{"compound": "cubic ScAg2Zn", "space_group": "Fm-3m", "method": "DFT (PBEsol)", "lowest ω_opt(Γ) (< 0 if imaginary) [cm^-1]": 97.64}
{"compound": "monoclinic C4H9N7", "space_group": "P21/m", "system": "at 8 GPa", "method": "HSE06+D3(BJ)", "theoretical electronic band gap [eV]": 5.72}
{"compound": "rhombohedral NiCo2HfO6", "space_group": "R3", "system": "+0.8% biaxial strain in the (0001) plane", "method": "MACE-MPA-0 (machine-learned potential)", "atomic volume [Å³ per atom]": 10.6}
{"compound": "orthorhombic Ba3Mg6Pt3Ag2Au", "space_group": "Fmm2", "system": "+3% biaxial strain in the (010) plane", "method": "HSE12s", "remark": "doubtful: the average over energy may be far from the value at the Fermi level itself, and can even change the other way", "DOS near EF (about ±0.4 eV) [states/eV per atom]": 0.386}
{"compound": "tetragonal Cr10FeCo", "space_group": "I4/mmm", "method": "DFT (r2SCAN)", "remark": "doubtful", "atomic volume [Å³ per atom]": 11.2}
{"compound": "monoclinic ordered Ti0.75Zr0.25S0.75Se1.25", "space_group": "Cm", "method": "rev-vdW-DF2", "E_f [eV/atom]": -1.31}
{"compound": "tetragonal manganese sulfide", "space_group": "P42/mnm", "method": "DFT (r2SCAN)", "conduction-band effective mass [m₀]": 1.75}
{"compound": "Ta2Ru5Co", "space_group": "P4/mmm", "system": "+3% biaxial strain in the (100) plane, other dimensions held", "method": "DFT (PBEsol)", "DOS near EF (about ±0.2 eV) [states/eV per atom]": 1.236, "energy relative to the unstrained structure [meV per atom]": 46.77, "mean in-plane stress (negative in compression) [GPa]": 16.90}
{"compound": "cubic hafnium oxysulfide", "space_group": "P213", "system": "-3% uniaxial strain along [001]", "method": "DFT (r2SCAN)", "static dielectric constant κ": 15.4}
{"compound": "Pd2Ni", "space_group": "I4/mmm", "system": "spins alternating (110) planes", "method": "HSE03", "remark": "doubtful: the run may have ended in a false, metastable or unconverged electronic or spin state", "net magnetic moment μ [μ_B/atom]": 0.00}
{"compound": "W3CP", "space_group": "Cmcm", "method": "DFT (PBEsol)", "theoretical electronic band gap [eV]": 0.00}
{"compound": "monoclinic La4GeP2Se", "space_group": "P2/m", "method": "DFT (r2SCAN)", "lattice parameter a [Å]": 7.512, "b-axis length [Å]": 4.313, "unit-cell edge length c [Å]": 7.521, "density [g/cc]": 5.550, "mean nearest-neighbour distance [Å]": 3.034}
{"compound": "trigonal CrV2WN4", "space_group": "P3m1", "system": "P3m1 order with 14% unlike pairs", "method": "DFT (r2SCAN)", "E_f [eV/atom]": -0.87}
{"compound": "monoclinic cesium diuranate", "space_group": "C2/m", "system": "+1.5% biaxial strain in the (001) plane", "method": "DFT (PBEsol)", "energy relative to the unstrained structure [meV per atom]": 5.121, "mean in-plane stress (negative in compression) [GPa]": 2.730}
{"compound": "tetragonal Ti8Pt", "space_group": "I4/mmm", "method": "DFT (PBEsol)", "atomic volume [Å³ per atom]": 16.0}
{"compound": "monoclinic MnFeV3O10", "space_group": "C2/m", "method": "PBE+U", "atomic volume [Å³ per atom]": 12.3}
{"compound": "β-Ge3N4", "space_group": "P63/m", "system": "+2.4% shear strain between [1-100] and [11-20]", "method": "DFT (PBEsol)", "conduction-band effective mass [m₀]": 0.24}
{"compound": "trigonal LaInGeN2O2", "space_group": "P3m1", "system": "on the lattice of LaYGeN2O2", "method": "DFT (PBEsol)", "C11 [GPa]": 94.46, "C12 [GPa]": 92.17, "C13 [GPa]": 70.08, "C33 [GPa]": 193.9, "C44 [GPa]": -1.57}
{"compound": "alpha′-Ag3In", "method": "hybrid DFT (HSE06)", "theoretical electronic band gap [eV]": 0.00}
{"compound": "orthorhombic Mg2PtPd3", "space_group": "Cmmm", "system": "+2.25% biaxial strain in the (001) plane", "method": "DFT (r2SCAN)", "atomic volume [Å³ per atom]": 15.6}
{"compound": "rhombohedral Mg4RhNi2Ag", "space_group": "R-3m", "method": "DFT (r2SCAN)", "atomic volume [Å³ per atom]": 14.9}
{"compound": "MgCdHgS3", "space_group": "Imm2", "method": "hybrid DFT (HSE06)", "atomic volume [Å³ per atom]": 24.7}
{"compound": "trigonal NbVSSe3", "space_group": "P3m1", "method": "rev-vdW-DF2", "net magnetic moment μ [μ_B/atom]": 0.07}
{"compound": "hexagonal LiBi", "space_group": "P63/mmc", "method": "TPSS", "theoretical electronic band gap [eV]": 0.00, "experiment": "LiBi (α, L1_0, P4/mmm): band gap = 0 eV (a metal, no gap)"}